Computed values

With DFT (r2SCAN), we obtain for orthorhombic AlV12Ge3 [#47] a states at the Fermi level per eV per atom of its element (V 3d) of 1.38, a states at the Fermi level per eV per atom of its element (Al 3p) of 0.33, a states at the Fermi level per eV per atom of its element (Ge 4s) of 0.017 and a states at the Fermi level per eV per atom of its element (Ge 4p) of 0.17.

Calculations on monoclinic Sr5Na2Cl12 [#12] with hybrid DFT (HSE06) yield a theoretical band gap of 6.08 eV.

With r2SCAN+rVV10, we obtain for triclinic CuCsS4 [#2] a nearest neighbours (S–S) of 2.08 Å, a nearest neighbours (Cu–S) of 2.30 Å and a nearest neighbours (Cs–S) of 3.43 Å.

With DFT (r2SCAN), we obtain for trigonal Sn2TaTi3C2 [#156] a colour CIELAB (L*) of 73, a colour CIELAB (a*) of 0.00, a colour CIELAB (b*) of -2 and a colour CIELAB (C*) of 2.